Formula	Case	Method	Remark	Result
hydroxylated low-cristobalite SiO2(101) with 4.9 non-geminal silanols per nm²	etch step (*CH2)2(*O)SiF + HF(g) + NH3(g) → (*CH2)(*O)SiF2 + *CH3 + NH3(g) (HF breaking the Si-C back bond, with NH3 as the proton's relay; CH2 in place of two of the site's O neighbours), 1.63 nm² surface cell	ωB97M-V//r²SCAN+rVV10 with a CCSD(T) cluster correction	not checked against measurements; a proton is already shared or passed in the adsorbed state	total binding energy of the two co-adsorbed molecules before reaction (negative if bound) -1.30 eV
fluorinated wz-ZnO(10-10), 11.9 F/nm²	etch step *ZnF + *O + HF(g) + HF(g) → *ZnF-F + *O-H + HF(g), where F is shared with Zn and Zn (HF splitting its H-F bond over ZnF and O, with a second HF as the proton's relay), initial Zn coordination: O at 1.88, O at 1.93, O at 1.99, F at 2.05 Å, lateral cell area 1.34 nm²	r²SCAN+rVV10	not checked against measurements; the surface is metastable, as it has a lower form	total binding energy of the two coadsorbed reactants relative to the free molecules and surface (negative if bound) -1.29 eV; E_rxn (non-interacting products minus non-interacting reactants) -1.13 eV; reaction energy from separated reactants to adsorbed products -1.86 eV; E_des of the gaseous product 0.73 eV
dimerized Si(100)-(2×1) with one terminal Si-I bond per dimer atom	etch step (*Si)2(*SiI)SiI + H2O(g) + H2O(g) → (*Si)2(*SiI)Si(OH) + HI(g) + H2O(g) (H2O replacing I, with a second H2O as the proton's relay), 1.18 nm² surface cell	r²SCAN+rVV10	not checked against measurements; includes the strain of a crowded layer	total binding energy of the two coadsorbed reactants relative to the free molecules and surface (negative if bound) -0.63 eV; E_rxn (non-interacting products minus non-interacting reactants) -0.10 eV
β-Si3N4(0001) with mixed NH2 (6.0 per nm²) and NH (6.0 per nm²) termination	reaction N-SiH2Cl* + NH3 + NH3 → N-SiH2(NH2)* + NH3·HCl (co-reactant's ligand exchange; following N-H* + SiH2Cl2 → N-SiH2Cl* + HCl; the grafted Si is bonded to one NH of the surface), 1.50 nm² surface cell	RPBE//r²SCAN+rVV10	not checked against measurements	adsorption energy of both molecules together, before reaction, negative if bound 0.10 eV; reaction energy from separated reactants to adsorbed products, before desorption 0.25 eV
H-Ge(111) surface with each top Ge atom singly terminated	etch step (*Ge)GeHCl2 + HF(g) + H2O(g) → *GeH + GeHCl2F(g) + H2O(g) (HF breaking the last Ge-Ge back bond, with H2O as the proton's relay), 1.25 nm² surface cell	rev-vdW-DF2//r²SCAN+rVV10	not checked against measurements	total binding energy of the two coadsorbed reactants relative to the free molecules and surface (negative if bound) -0.83 eV; E_rxn (non-interacting products minus non-interacting reactants) 0.31 eV; reaction energy from separated reactants to adsorbed products -0.15 eV; E_des (both gaseous products together) 0.46 eV